Computed values

| Crystal | Symmetry | Case | Functional | Remark | Result | lab value |
|---|---|---|---|---|---|---|
| In₄Al₃GaO₁₂ | R3, no. 146 | - | MACE-MPA-0 (machine-learned potential) | doubtful: the cell and its end members may not have kept one structure | ΔE_mix vs. R32 InAlO₃ and R32 InGaO₃ 0.546 meV atom⁻¹ | - |
| Mn₂Co₄TlGa | R3̄m, no. 166 | iron incorporated on the manganese sublattice, on 1 of 8 sublattice sites | GGA-PBE | - | a-axis length 4.146 Å; lattice constant c 20.64 Å; mean dopant–neighbour distance over the 14 closest atoms 2.718 Å; ΔV_atom/V_atom 0.052 % | - |
| RhGe | Pnma | (001) surface, 16.1 Å film | CHGNet 0.3.0 (machine-learned potential) | - | surface energy σ 0.79 J m⁻² | - |
| KAuCl₄ | P2₁/c, no. 14 | - | HSE06@PBE | doubtful | calculated largest energy gap near the Fermi level 2.820 eV | - |
| Sn4As3 | R-3m | Sb substituting for As (site 1 of 2), 1 in 12 | optB88-vdW | doubtful: it includes the strain energy of another functional's geometry | energy of substitution 0.24 eV | - |
| ZrTiSi₄ | F222, no. 22 | neutral vacancy on the silicon sublattice (next to 9 Si, 3 Ti and 2 Zr), supercell size: 36 atoms | GGA-PBEsol | - | average outward breathing displacement of the defect's nearest neighbours -0.089 Å; maximum atomic displacement in the host lattice 1.284 Å | - |
| Ag₉In₂Sn | P2/m, no. 10 | copper incorporated on the silver sublattice (site 4 of 4), on 1 of 18 sublattice sites | r²SCAN | - | energy of substitution 0.36 eV | - |
| MnTe | P6₃/mmc, no. 194 | (112̄0) facet, 6.3 Å thick film | GGA-PBE | not the ground state | surface energy σ 0.46 J m⁻² | - |
| WTiO₄ | P2₁/c, no. 14 | - | PET-OMat-S (machine-learned potential) | - | lowest zone-center optical phonon frequency (negative if imaginary) -75.16 cm-1 | - |
| TaNbAsP | Imm2, no. 44 | - | GGA-PBE | - | DOS near E_F (about ±0.4 eV) 0.226 states/eV per atom | - |
| HfGeO₄ | P2/c, no. 13 | - | GGA-PBEsol | - | a-axis length 5.443 Å; lattice constant b 5.468 Å; lattice constant c 5.616 Å; crystallographic density D_x 7.125 g/cm³; nearest-neighbor distance averaged over all atoms 1.923 Å; conventional unit cell angle β 118.5 ° | - |
| GeS₂ | - | indium incorporated on the germanium sublattice in a sheet, x_In = 25% | GGA-PBEsol | - | E_vac − E_F 5.98 eV | - |
| W₂MoSi₆ | C222, no. 21 | (001) facet, 13.2 Å thick film | GGA-PBEsol | - | E_vac − E_F 4.33 eV | - |
| TaMoS4 | P-6m2 | under -1% of biaxial strain in the (0001) plane | DFT-LDA | doubtful | DOS near E_F (about ±0.4 eV) 0.330 states/eV per atom | - |
| SiGe₅N₈ | Pm, no. 6 | neutral silicon on the germanium site (site 4 of 5), vs. pure elements, 28 atoms/cell | GGA-PBEsol | - | defect formation energy -2.32 eV | - |
| CaIrS₂O | Cmcm, no. 63 | - | SevenNet-l3i5 (machine-learned potential) | - | enthalpy of formation -1.00 eV/atom | - |
| In2Ga2SSe3 | P3m1 | - | r2SCAN+D3(BJ) | - | calculated largest energy gap near the Fermi level 0.993 eV; calculated highest occupied to lowest unoccupied eigenvalue gap 0.993 eV | - |
| tetragonal Mn2As | P4/nmm | (001) surface, 12.6 Å film | GGA-PBE | - | nearest-neighbor distance averaged over all atoms 2.476 Å; film thickness t from the outermost nuclear positions 10.28 Å; shortest interatomic distance d_min 2.431 Å | - |
| NiSi₂ | Fm3̄m, no. 225 | (111) facet, 9.3 Å thick film | DFT-LDA | - | E_vac − E_F 4.64 eV | NiSi2 (Fm-3m): work function 5.03 eV |
| Sn2SiGe3 | P3m1 | Al substituting for Sn (next to 3 Ge and 1 Si), 1 in 8 | r²SCAN | - | DOS near E_F (about ±0.4 eV) 0.139 states/eV per atom | - |
| MgZn₄O₅ | R3m, no. 160 | gallium incorporated on the zinc sublattice (site 3 of 4), x_Ga = 8.33% | r²SCAN | - | calculated largest energy gap near the Fermi level 1.093 eV; calculated highest occupied to lowest unoccupied eigenvalue gap 0.000 eV | Zn0.8Mg0.2O (alloy, wurtzite, P63mc): optical gap 3.75 eV (film, 300 K, nominal composition, Mg fraction 0.1725 by EDX, Tauc plot of absorption) |
| Al3PAs2 | P3m1 | Be substituting for Al (site 2 of 6), 1 in 18 | DFT-LDA | - | a-axis length 3.921 Å; lattice constant c 19.23 Å; mean dopant–neighbour distance over the 4 closest atoms 2.249 Å; ΔV_atom/V_atom -1.590 % | - |
| InGaSeTe | C2 | (100) surface, 8.4 Å film | HSE06@PBE | - | calculated bandgap energy 1.34 eV | - |
| γ′-AlNi3 | Pm-3m | - | EAM (force field) | - | V/N 11.0 Å³ per atom | - |